Computed values

TaRu₆Al₅ [Cmmm, orthorhombic]
functional: PBEsol
K0: 232 GPa

HfAu₄Zn [F-43m, cubic], fixed HfCu₄Zn cell
functional: PET-OMat-S (machine-learned potential)
longitudinal wave speed cL in a polycrystal: 5.956 km s⁻¹
polycrystalline transverse sound velocity: 2.453 km s⁻¹
θD from elastic constants: 345.2 K

FeSnPb [Ima2], on the lattice of RuSnPb
functional: v2-sregTM
electronic DOS in a window of about ±0.2 eV centered on the Fermi energy: 0.607 states/eV per atom
electron spin polarization in an energy window around EF: -27.84 %
max. atomic spin moment ms: 2.261 Bohr magnetons

ZrTeSe₄ [C2/m, monoclinic]
functional: HSE06+D3
computed energy band gap: 1.04 eV

CsLiHgTe₂ [I-4m2, tetragonal]
functional: AM05
average electron effective mass: 0.13 m0

HfPt2S6 [C2/m]
functional: B3PW91
computed minimum direct band gap: 2.515 eV

SrHOCl [P63mc], +1.5% biaxial strain in the (11-20) plane
functional: MS-PBEl
V/N: 20.0 Å³ per atom

SnH₃BCl₅NSi [P2₁/m, monoclinic]
functional: r²SCAN+D3(BJ)
V/N: 21.2 Å³ per atom

W₄AgRhAl₆ [P-3m1, trigonal]
functional: PET-OMat-S (machine-learned potential)
K0: 175 GPa

Sn₂Pb₃Si₃ [Amm2, orthorhombic]
functional: HSE06
electronic DOS in a window of about ±0.2 eV centered on the Fermi energy: 0.092 states/eV per atom

CoAuAgSn₂ [P3m1, trigonal], spin polarisation off
functional: SOGGA
computed energy band gap: 0.00 eV

sulfur dioxide [Aea2, orthorhombic], 6 GPa
functional: rev-vdW-DF2
average electron effective mass: 1.53 m0

Ti₅TaRu₆ [Cmmm, orthorhombic]
functional: SCAN
electronic DOS in a window of about ±0.4 eV centered on the Fermi energy: 0.399 states/eV per atom

InAg2Sn4 [C2/m]
functional: r2SCAN
mean distance between the indium site and the 8 closest atoms: 3.024 Å

copper zinc silicon sulfide [Ama2, orthorhombic]
functional: HSE06
computed minimum direct band gap: 2.437 eV
observed: Cu2ZnSiS4 (wurtz-stannite, Pmn21): smallest direct gap 3.32 eV (300 K)

RbKH2I4 [I422]
functional: HSE06
V/N: 37.8 Å³ per atom